First-principles data

crystal  space group  system  method  work function [eV]
BaPd3Tl2  No. 183  (10-10) surface  DFT-r2SCAN  2.75
NdMg5Ni  No. 63  (132) surface, NSP calculation  DFT-r2SCAN  3.41